Simulation summary

Formula	Space group	Functional	Volume per atom [Å³/atom]
AcZnSnH	P3m1, trigonal	r2SCAN	21.5
Sr₃Au₂Zn₂Sb₄	P-3m1, trigonal	r2SCAN+rVV10	27.5